Simulation summary

formula & system & functional & remark & reverse H/D kinetic isotope effect at 125 °C & reverse H/D kinetic isotope effect at 400 °C \\
\hline
a regular Ga-O bond near the interface of amorphous Al2O3 on amorphous InGaZn4O7 & 0.3 Å into the amorphous InGaZn4O7 from interface 1, total charge 0, reaction: Ga-O + H2 → Ga-H + H-O & r²SCAN + harmonic transition-state theory & one path at one site in one model; an end point may not be fully relaxed; the products have a lower arrangement; only H's modes are counted; no tunnelling; not checked against measurements & 3.5 & 2.4 \\